According to DFT-HSE06, Cu3NiPt2(001) surface (I41/amd) (22.0 Å slab) has a work function Φ of 5.31 eV.
At the WC level, NiPd(001) surface (C2/m) (17.3 Å slab) shows a work function Φ of 4.90 eV.
At the DFT-HSE06 level, the (10-10) surface of Y2RuFe3 (P63/mmc) (8.7 Å film) (remark: doubtful) shows a work function Φ of 2.78 eV.
At the r²SCAN+rVV10 level, Ni2Hf2Mg(100) surface (P4/mbm) (7.2 Å slab) shows a work function Φ of 4.07 eV.
According to DFT-HSE06, CrB-type YGe(100) surface (Cmcm) (4.2 Å slab) has a work function Φ of 3.82 eV.
According to SG4, the (0001) surface of Cr3C2 (R-3c) (9.1 Å film) has a work function Φ of 5.57 eV.
According to DFT-r2SCAN, IrFe5(010) surface (Cmmm) (13.0 Å slab) has a work function Φ of 3.59 eV.
According to DFT-HSE06, the (110) surface of LaY4Au5 (P4/mmm) (7.5 Å film) has a work function Φ of 3.18 eV.
According to DFT (LDA), Ge2Te3(11-20) surface (R-3m) (4.1 Å slab) has a work function Φ of 5.19 eV.
At the v2-sregTM level, the (100) surface of Sr7Ca3 (P-1) (11.1 Å film) shows a work function Φ of 2.61 eV.
At the vdW-DF-cx level, a 2D sheet of SnV2ZrSe8 (C2) (1L nanosheet) shows a work function Φ of 5.60 eV.
At the DFT-PBEsol level, ReTe2(001) surface (Pa-3) (9.8 Å slab) shows a work function Φ of 4.57 eV.
According to DFT-HSE06, a (100) thin film of Co4FeGe (~15 Å thick, indexed on the ordered crystal's axes, outermost Co replaced by Ni) (remark: doubtful) has a work function Φ of 3.91 eV.
According to DFT-PBEsol, AlAu2Pd3(010) surface (Cmmm) (18.6 Å slab) has a work function Φ of 5.03 eV.
At the DFT-HSE06 level, Cu2Pt(11-20) surface (P-3m1) (8.0 Å slab) shows a work function Φ of 4.63 eV.
At the r²SCAN+SOC level, CuBaSe2(001) surface (P4/nmm) (9.4 Å slab) shows a work function Φ of 4.83 eV.
At the DFT-PBEsol level, NbSiSb(100) surface (P4/nmm) (7.3 Å slab) shows a work function Φ of 4.39 eV.
According to DFT-PBEsol, GaInNi4Zr2(10-10) surface (P-3m1) (10.8 Å slab) has a work function Φ of 3.88 eV.
At the HSE12s level, ZnCu2Au(110) surface (Pmm2) (8.7 Å slab) shows a work function Φ of 4.73 eV.
At the DFT-r2SCAN level, Ti2C(100) surface (Pnma) (14.9 Å slab) shows a work function Φ of 2.58 eV.
At the DFT-HSE06 level, Zr2Ge(100) surface (P4/nmm) (9.8 Å slab) shows a work function Φ of 3.61 eV.
At the DFT-r2SCAN level, AlRu4Ti5(110) surface (P4/mmm) (8.7 Å slab) shows a work function Φ of 4.62 eV.
At the DFT (LDA) level, Ag4Zr(110) surface (I4/m) (9.2 Å slab) shows a work function Φ of 4.49 eV.
At the DFT-HSE06 level, AlBa2(010) surface (C2/m) (9.1 Å slab) (remark: doubtful: a label or description may not fit the structure that was computed) shows a work function Φ of 2.29 eV.